Within DFT-PBEsol, a neutral Sr-on-Bi antisite in Sr6PtBi2 (P-62m) (27-atom cell) is found to have a density of states within about 0.4 eV of the Fermi energy of 0.726 states/eV per atom.

Substitutional Ba on the Sr site (next to 12 Al, 3 Ca and 1 Sr) in Sr₃CaAl₈ (R3m) (1 in 12) was studied in vdW-DF-cx, where its density of states within about 0.4 eV of the Fermi energy equals 0.550 states/eV per atom.

Substitutional Ni on the Al site in PtPd₂Al (Fmmm) (1 in 8) was studied in DFT-r2SCAN, where its density of states within about 0.4 eV of the Fermi energy equals 0.650 states/eV per atom, its spin polarization near the Fermi level equals -10.13 %, its net spin magnetic moment per cell equals 1.765 μ_B and its largest single-site spin moment (m_max) equals 1.173 μ_B.

Substitutional Nb on the Hf site in CaY₂HfP₄ (P2/m) (1 in 4) was studied in DFT-PBEsol, where its density of states within about 0.4 eV of the Fermi energy equals 0.195 states/eV per atom.

A neutral Ga vacancy (site 2 of 3) in MgLa2Au3Ga4 (P-4m2) (30-atom cell) was studied in SOGGA, where its density of states within about 0.4 eV of the Fermi energy equals 0.563 states/eV per atom.

HfRh₆Al₅ (C2/m) was studied in DFT-HSE06, where its density of states within about 0.4 eV of the Fermi energy equals 0.282 states/eV per atom.

Within DFT (LDA), Mo₂W₂ReS₉Te (Cm) is found to have a density of states within about 0.4 eV of the Fermi energy of 0.375 states/eV per atom and a largest single-site spin moment (m_max) of 0.001 μ_B.

TiMoGe2Si2 (F222) was studied in BLYP, where its density of states within about 0.4 eV of the Fermi energy equals 0.401 states/eV per atom.